Calculated properties

CrBi₂S₂Te₂, two-dimensional crystal, biaxial strain ε_∥ = +3% by DFT-PBE => magnetic moment 0.57 μB/atom